Calculations on a (101) film of Ti3MoCo2 (about 9 Å thick ({310} on the underlying cubic axes), with Ir for the outermost Co) with LDA yield a density of states within about 0.2 eV of the Fermi energy of 1.184 states/eV per atom and a maximum site-projected spin moment of 0.001 μB.
With PBEsol, we obtain for the (10-10) Mg3La3PdIn2 surface (P-62m, hexagonal) (19.8 Å thick layer) a density of states within about 0.2 eV of the Fermi energy of 1.061 states/eV per atom.
Calculations on the (0 1 0) Pd4Au3Sn2 surface (C2/m, monoclinic) (4.1 Å thick layer) with r2SCAN+D3(BJ) (remark: doubtful) yield a density of states within about 0.2 eV of the Fermi energy of 0.430 states/eV per atom.
With r2SCAN+SOC, we obtain for the (0001) Ta3W surface (R-3m, rhombohedral) (4.7 Å thick layer) a density of states within about 0.2 eV of the Fermi energy of 1.102 states/eV per atom.
With PBEsol, we obtain for the (0 0 1) Y3AlSe2 surface (Immm, orthorhombic) (12.7 Å thick layer) a density of states within about 0.2 eV of the Fermi energy of 0.240 states/eV per atom.
With HISS+SOC, we obtain for the (1 0 0) HfRuPtSi2 surface (I-4m2, tetragonal) (7.9 Å thick layer) a density of states within about 0.2 eV of the Fermi energy of 0.364 states/eV per atom.
Calculations on the (11-20) surface of IrCo2Pt (R-3m) (6.6 Å film) with SOGGA yield a density of states within about 0.2 eV of the Fermi energy of 1.427 states/eV per atom, a spin polarisation in the vicinity of the Fermi level of -32.92 % and a maximum site-projected spin moment of 1.949 μB.
With HSE06, we obtain for the (11-20) BaSrMgPd surface (R3m, rhombohedral) (6.9 Å thick layer) a density of states within about 0.2 eV of the Fermi energy of 0.612 states/eV per atom.
Calculations on the (001) surface of Ta2WO6 (P42/mnm) (12.7 Å film) with HSE06 yield a density of states within about 0.2 eV of the Fermi energy of 0.235 states/eV per atom.
With BEEF-vdW, we obtain for a film, in (110) orientation, of Sr4Ca3 (~10 Å thick ({110} of the parent cubic lattice), outermost Ca replaced by Ba) a density of states within about 0.2 eV of the Fermi energy of 1.427 states/eV per atom.
Calculations on the (11-20) ordered Ba0.5Sr0.5F surface (R-3m, rhombohedral) (8.8 Å thick layer) with r²SCAN yield a density of states within about 0.2 eV of the Fermi energy of 0.317 states/eV per atom.
With HISS, we obtain for a film, in (001) orientation, of Cu2Al (thickness ≈ 11 Å, In substituted for the outermost Al) a density of states within about 0.2 eV of the Fermi energy of 0.269 states/eV per atom.
With r²SCAN, we obtain for the (11-20) Sc4ZnC2Bi surface (P-6m2, hexagonal) (6.7 Å thick layer) a density of states within about 0.2 eV of the Fermi energy of 0.331 states/eV per atom.
With BEEF-vdW, we obtain for the (1 0 0) U2Ni2Sn surface (P4/mbm, tetragonal) (13.3 Å thick layer) a density of states within about 0.2 eV of the Fermi energy of 1.727 states/eV per atom, a spin polarisation in the vicinity of the Fermi level of 49.09 % and a maximum site-projected spin moment of 1.747 μB.
With r²SCAN, we obtain for VMnFeGa (F-43m, cubic) (remark: doubtful) a density of states within about 0.2 eV of the Fermi energy of 0.738 states/eV per atom, a Fermi-surface average of vF of 2.362 10⁵ m/s, a spin polarisation in the vicinity of the Fermi level of -25.63 % and a maximum site-projected spin moment of 3.510 μB.
Calculations on the (1 1 0) NbCoNiAl surface (F-43m, cubic) (10.4 Å thick layer) with HSE06 yield a density of states within about 0.2 eV of the Fermi energy of 0.319 states/eV per atom, a spin polarisation in the vicinity of the Fermi level of 55.92 % and a maximum site-projected spin moment of 1.766 μB.
Calculations on the (1 0 0) VPt2Pd6 surface (Fmmm, orthorhombic) (5.8 Å thick layer) with PBEsol yield a density of states within about 0.2 eV of the Fermi energy of 1.128 states/eV per atom.
With PBEsol, we obtain for the (10-10) Mg2Tl surface (P-62m, hexagonal) (7.0 Å thick layer) (remark: doubtful) a density of states within about 0.2 eV of the Fermi energy of 0.333 states/eV per atom.
Calculations on the (0 1 0) V3Mo surface (Cmcm, orthorhombic) (16.8 Å thick layer) with HSE06 yield a density of states within about 0.2 eV of the Fermi energy of 0.968 states/eV per atom.
With HSE12s, we obtain for the (1 0 0) Sc2Co2Si surface (C2/c, monoclinic) (12.7 Å thick layer) a density of states within about 0.2 eV of the Fermi energy of 0.632 states/eV per atom.
With r²SCAN, we obtain for the (1 0 0) La2Rh2Au surface (P4/mbm, tetragonal) (7.4 Å thick layer) a density of states within about 0.2 eV of the Fermi energy of 0.631 states/eV per atom.
With r²SCAN, we obtain for the (001) surface of Nb2Sn3 (Cmce) (14.2 Å film) a density of states within about 0.2 eV of the Fermi energy of 0.580 states/eV per atom.
Calculations on the (0001) Ag6Al surface (R-3, rhombohedral) (9.3 Å thick layer) with PBEsol yield a density of states within about 0.2 eV of the Fermi energy of 0.323 states/eV per atom.
Calculations on a film, in (001) orientation, of Ba2Sr2Zn (~13 Å thick, indexed on the ordered crystal's axes, outermost Sr replaced by La) with LDA yield a density of states within about 0.2 eV of the Fermi energy of 2.001 states/eV per atom.
Calculations on the (1 1 0) Hf2TaIr surface (P4/mmm, tetragonal) (4.6 Å thick layer) with HSEsol yield a density of states within about 0.2 eV of the Fermi energy of 0.570 states/eV per atom.
Calculations on YGeS (I4/mmm) with PBEsol yield a density of states within about 0.2 eV of the Fermi energy of 0.330 states/eV per atom, a shear modulus (VRH average) of 55.10 GPa, a Young's modulus E in the Hill approximation of 136.6 GPa, an elastic constant C11 of 179.5 GPa, an elastic constant C12 of 67.00 GPa and an elastic constant C13 of 37.58 GPa.
With r²SCAN, we obtain for the (110) surface of NbCo2Cu (Fm-3m) (8.2 Å film) a density of states within about 0.2 eV of the Fermi energy of 0.759 states/eV per atom.
With v2-sregTM, we obtain for BaPd2Au (R-3m, rhombohedral) a density of states within about 0.2 eV of the Fermi energy of 0.369 states/eV per atom and a Fermi-surface average of vF of 7.704 10⁵ m/s.
With r2SCAN+rVV10, we obtain for the (11-20) Ni2Ag2In5Bi surface (P3m1, trigonal) (9.0 Å thick layer) a density of states within about 0.2 eV of the Fermi energy of 0.436 states/eV per atom.
Calculations on the (0001) surface of MnFe3 (P63/mmc) (7.8 Å film) with r²SCAN yield a density of states within about 0.2 eV of the Fermi energy of 0.640 states/eV per atom, a spin polarisation in the vicinity of the Fermi level of -47.22 % and a maximum site-projected spin moment of 4.103 μB.
With r²SCAN, we obtain for the (11-20) W2RuNi2Si4 surface (P3m1, trigonal) (3.9 Å thick layer) (remark: doubtful: the average over energy may be far from the value at the Fermi level itself, and can even change the other way) a density of states within about 0.2 eV of the Fermi energy of 0.655 states/eV per atom.
Calculations on the (1 0 0) Mg2Y2Cu surface (Ibam, orthorhombic) (9.5 Å thick layer) with HSE06 yield a density of states within about 0.2 eV of the Fermi energy of 0.788 states/eV per atom.